Computed values

Ni2In2O7 (Fd-3m), (110) surface, no spin by DFT-r2SCAN → surface energy 1.60 J/m²
AgSbSiO5 (1 0 0) (Pnna) by DFT-r2SCAN (remark: perhaps lowered by a distortion) → surface energy 1.35 J/m²
CoAl3 (0 0 1) (Pnma), without spin polarization by DFT-r2SCAN (remark: perhaps lowered by a distortion) → surface energy 1.41 J/m²
MgBeTe2 (1 1 0) (I-42d) by r2SCAN+rVV10 → surface energy 0.49 J/m²
Re3B4 (1 1 0) (Cmcm) by DFT-r2SCAN → surface energy 3.81 J/m²
HfGeSe4 (P21/c), (001) surface by r2SCAN+rVV10 → surface energy 0.35 J/m²
Al2SiS2 (0001) (P-3m1) by r2SCAN+D4 → surface energy 0.10 J/m²
U2Co3Be (21-30) (P6_3/mmc), without spin polarization by DFT-PBEsol → surface energy 2.78 J/m²
As2S9 (10-17) (R32) by r2SCAN+rVV10 (remark: perhaps lowered by a distortion) → surface energy 0.13 J/m²
BaIrO3 (0 2 1) (C2/c) by DFT-r2SCAN → surface energy 0.88 J/m²
KBa3MgTa3N8 (P21/c), (001) surface by DFT-r2SCAN → surface energy 1.22 J/m²
spinel CuInSnS4 (0 1 1) (Imma) by DFT-r2SCAN (remark: may be polar) → surface energy 0.57 J/m²